| crystal | symmetry | functional | formation energy from the elements [eV/atom] |
|---|---|---|---|
| Sr3TiO5 | P4/ncc | r²SCAN | -3.22 |
| Mn2TiO5 | Cmcm | HSE06 | -2.35 |
| AlPS4 | P-42c | r2SCAN+rVV10 | -0.69 |
| Ba8ScHf3Ta4O24 | P3m1 | r²SCAN | -3.38 |
| Co3Ni2Te | P63/m | r²SCAN | 0.01 |
| Th6Zr21C26 | Fm-3m | PBEsol | -0.69 |
| Cu3Au2 | I4/mmm | optB86b-vdW | -0.03 |
| Ba4Sb2Te | I-42d | r2SCANh | -1.63 |
| Ti5GeN4 | R-3m | r²SCAN | -1.66 |
| Y2Se2S | Pnma | r2SCAN+rVV10 | -2.26 |
| MgInAlS4 | Pnma | r2SCAN+rVV10 | -1.25 |
| Sm2LuMnO6 | P2_1/c | r2SCAN+U | -3.40 |
| chalcopyrite MgSiAs2 | - | HSE06 | -0.39 |
| Al8SnO14 | C2/m | r²SCAN | -3.03 |
| HfNb3C3 | I4_132 | r²SCAN | -0.74 |
| Ta5S8 | C2/m | r2SCAN+rVV10 | -1.22 |